First-principles data

crystal  case  theory  remark  Nb 3d BE shift referenced to the niobium-on-hafnium defect with charge +1 [eV]
monoclinic HfO$_{2}$  N-Nb pair ($\mathrm{N_{O}}$–$\mathrm{Nb_{Hf}}$), charge 0, on the O site with 4 Hf at 2.14 to 2.25 Å, atom: Nb with 1 N at 1.94 Å and 6 O at 1.98 to 2.24 Å, part of the defect  PBEsol ΔSCF on r2SCAN geometries  such values missed their lab check, which had only other elements  -0.91